{"compound": "rhodochrosite (MnCO₃)", "system": "+1% uniaxial strain along [11-20]", "method": "DFT (PBEsol)", "mean transverse strain [%]": -0.361}
{"compound": "LiNO₃", "space_group": "R3̄c, no. 167", "system": "-0.5% uniaxial strain along [11-20]", "method": "DFT (PBEsol)", "mean transverse strain [%]": 0.115}
{"compound": "hexagonal-diamond Ge", "space_group": "P6₃/mmc, no. 194", "system": "-1.5% uniaxial strain along [11-20]", "method": "DFT (PBEsol)", "mean transverse strain [%]": 0.242}
{"compound": "Mn2CoPd", "space_group": "P4/mmm", "system": "-2% uniaxial strain along [001]", "method": "DFT (PBEsol)", "mean transverse strain [%]": 0.753}
{"compound": "magnesium zinc oxide MgZnO₂", "space_group": "P4/mmm, no. 123", "system": "-3% uniaxial strain along [110]", "method": "DFT (PBEsol)", "mean transverse strain [%]": 1.014}
{"compound": "ScAlIn2O6", "space_group": "R3", "system": "-3% uniaxial strain along [0001]", "method": "DFT (PBEsol)", "mean transverse strain [%]": 0.707}
{"compound": "TaNbCN", "space_group": "P4/mmm, no. 123", "system": "+3% uniaxial strain along [001]", "method": "r2SCAN meta-GGA", "mean transverse strain [%]": -0.501}
{"compound": "Te-I", "system": "+2% uniaxial strain along [1-100]", "method": "PBE+D3(BJ)", "mean transverse strain [%]": -0.524}
{"compound": "HfZrSi₂O₈", "space_group": "I4̄m2, no. 119", "system": "+3% uniaxial strain along [001]", "method": "DFT (PBE)", "mean transverse strain [%]": -0.935}
{"compound": "Al₂AsP", "space_group": "P4̄m2, no. 115", "system": "+3% uniaxial strain along [001]", "method": "DFT-LDA", "mean transverse strain [%]": -0.968}
{"compound": "4H-SiC", "system": "-2% uniaxial strain along [0001]", "method": "DFT (PBEsol)", "mean transverse strain [%]": 0.203}
{"compound": "NiAs-type BaO", "space_group": "P63/mmc", "system": "-1.6% uniaxial strain along [1-100]", "method": "DFT (PBEsol)", "mean transverse strain [%]": 0.534}